Computed values

formula	symmetry	case	theory	remark	E$_{vac}$ − E$_F$ [eV]	expt.
Ag$_2$Ru	Fm$\bar{3}$m	(111)-oriented surface, thickness t = 10.8 Å	DFT-PBEsol	-	4.92	-
beta-LiAl	Fd-3m	(110) surface, 6.7 Å film	DFT-PBE	-	4.06	-
Al$_2$NiCo	P2$_1$	(100)-oriented surface, thickness t = 13.7 Å	DFT (r2SCAN)	-	4.61	-
WVGe$_2$Si$_2$	Cmmm	(010)-oriented surface, thickness t = 12.0 Å	WC	-	4.41	-
Mo$_2$Nb	P$\bar{3}$m1	(10$\bar{1}$0)-oriented surface, thickness t = 15.5 Å	r2SCAN+rVV10	-	4.06	-
C40 NbSi2	P6422	(0001) surface, 4.4 Å film	revPBE	-	4.21	NbSi2 (P6222): work function 4.2 eV
pilsenite (Bi$_4$Te$_3$)	-	(11$\bar{2}$0)-oriented surface, thickness t = 6.7 Å	PBE+D3	-	4.24	-
Ag	R$\bar{3}$m	(11$\bar{2}$0)-oriented surface, thickness t = 4.3 Å	DFT (r2SCAN)	-	4.29	Ag (Fm-3m): work function 4.26 eV (pure bulk)
W2Mo3	C2/m	(100) surface, 7.0 Å film	DFT-PBE	-	4.12	-
TiSi	Cmmm	(100)-oriented surface, thickness t = 5.4 Å	DFT (LDA)	-	4.19	-
Zr2Sn2S5Se3	Pm	sheet, 1 layer	DFT (LDA)	doubtful	6.21	-
vulcanite (CuTe)	-	2D slab, N = 2 layers	PBEsol+D3(BJ)	-	4.40	-
In$_2$Zn	I4/mcm	(101)-oriented surface, thickness t = 10.9 Å	DFT-PBEsol	-	4.08	-
MoTiSi$_2$	Pmn2$_1$	(100)-oriented surface, thickness t = 7.9 Å	DFT (r2SCAN)	-	4.33	-
Zn$_2$CrTe$_3$	Imm2	(010)-oriented surface, thickness t = 13.2 Å	DFT-PBE	-	4.79	-
AlInTe$_3$	Cm	2D slab, N = 2 layers	PBEsol+D3	-	4.88	-
In$_2$Ni	I4/mcm	(101)-oriented surface, thickness t = 8.4 Å	DFT-PBE	-	4.21	-
TiGe$_2$	Immm	(010)-oriented surface, thickness t = 5.3 Å	DFT-PBEsol	-	4.35	-
MnPtSb	F-43m	(110) surface, 11.0 Å film	BLYP	-	4.26	-
MnP-type PtGe	Pnma	(010) surface, 7.4 Å film	SCAN	-	4.92	-
half-Heusler SnAuSc	F$\bar{4}$3m	(110)-oriented surface, thickness t = 6.8 Å	DFT-PBEsol	-	4.42	-
Janus PtSSe	P3m1	2D slab, N = 5 layers	DFT (LDA)	doubtful	5.83	-
ReMoS$_4$	Cm	2D slab, N = 2 layers	DFT-PBE	-	4.38	-
Pt$_2$ZrY	Amm2	(010)-oriented surface, thickness t = 3.5 Å	DFT-PBEsol	-	2.93	-
AuCuSnBi	P3m1	(11-20) surface, 8.9 Å film	DFT (r2SCAN)	-	4.47	-
MoGe2	-	(001) film, about 12 Å thick, with Al for the outermost Ge	DFT (r2SCAN)	-	3.48	-
Y$_2$BNBr$_2$	-	2D slab	DFT-PBE	doubtful	4.70	-
In	-	slab cut parallel to the (111) plane, thickness: approx. 9 Å	DFT-PBEsol	-	3.93	-
ReSTe	F-43m	(001) surface, 10.0 Å film	DFT (r2SCAN)	-	4.70	-
NiCo$_2$VSi$_2$	P2$_1$/m	(010)-oriented surface, thickness t = 5.3 Å	DFT-PBE	-	4.55	-
InSb	-	slab cut parallel to the (100) plane, ca. 8 Å thick, outermost antimony exchanged for phosphorus	DFT-PBE	-	4.41	-
TiGeSi	C2/c	(001) surface, 10.8 Å film	DFT-PBEsol	-	3.96	-